Computed values

Q: What does WC give for Ta<sub>4</sub>Ge<sub>3</sub>Sn in Pm?
A: The density of states within about 0.2 eV of the Fermi level is 0.561 states/eV per atom.

Task: estimate the r²SCAN result for AgHg<sub>2</sub>AlSe<sub>2</sub>S<sub>2</sub> in Cm (remark: without LO-TO splitting).
Answer: highest zone-center phonon 448 cm-1

Q: What does r²SCAN give for Mg<sub>2</sub>In<sub>3</sub>GaO<sub>8</sub> in R-3m (-3.6% biaxial strain in (11-20), no Poisson relaxation)?
A: The energy relative to the unstrained cell is 38.00 meV/atom and the mean in-plane stress, positive in tension is -14.90 GPa.

Q: What does r²SCAN give for Mg<sub>2</sub>ZnBe<sub>3</sub>As<sub>3</sub>H<sub>3</sub> in R3 (remark: doubtful: the cell and its end members may not have kept one structure)?
A: The energy of mixing from MgBeAsH and ZnBeAsH in the P3m1 structure is -0.294 meV/atom.

Task: estimate the r2SCAN-L result for MgBeZn4Se2Te4 in Cm.
Answer: formation energy -0.68 eV/atom

Task: estimate the MACE-MPA-0 (machine-learned potential) result for LaLuScCd<sub>3</sub> in I4/mmm (in the LaLuScAg<sub>3</sub> lattice) (remark: without LO-TO splitting).
Answer: highest zone-center phonon 184 cm-1

Task: estimate the WC result for RbSnSb in R3m.
Answer: formation energy -0.39 eV/atom

Q: What does vdW-DF-C09 give for Ga<sub>6</sub>N<sub>3</sub>PAs<sub>2</sub> in P31m?
A: The density of states within about 0.4 eV of the Fermi level is 0.103 states/eV per atom.